Computed values

With PBEsol, we obtain for BaCaMg4P4 (No. 10) a mean P-site bond distance (CN = 4) of 2.606 Å.
With PBEsol, we obtain for Al2Ga2N3P (No. 6) a mean P-site bond distance (CN = 4) of 2.243 Å.
Calculations on Bi3Ca2Mg4P (No. 8) with PBE yield a mean P-site bond distance (CN = 4) of 2.692 Å.
Calculations on Al2In3P4Sb (No. 8) with PBEsol yield a mean P-site bond distance (CN = 4) of 2.500 Å.